First-principles data

bare TiN(100) versus amorphous Al₂O₃ with 7.2 OH per nm², initial uptake of Mo(C6H6)2 after the inhibitor acetic acid (100 Pa; a layer with a one-molecule gap in each cell wherever it stays), precursor pressure of 10 Pa; transition-state theory on r2SCAN+rVV10 (no better than guessing on published processes) (remark: this method missed its lab check on sticking probabilities; first steps on ideal surfaces, not a film's selectivity; one patch of a glass that a learned potential made; the slab has a lower form; this approach missed its lab check on selectivity; uptake on Al2O3 is rough; uptake on TiN(100) is rough); lg of the uptake rate on TiN(100) relative to that on Al₂O₃, at 150 °C -8.5; lg of the uptake rate on TiN(100) relative to that on Al₂O₃, at 250 °C -6.7; lg of the uptake rate on TiN(100) relative to that on Al₂O₃, at 350 °C -5.8